First-principles data

1. W4GeSi7 (space group Amm2), neutral Si vacancy (VSi) (site 3 of 5), 24-atom host supercell: LDA density of electronic states g(E) within roughly 0.4 eV on either side of the Fermi level 0.339 states/eV per atom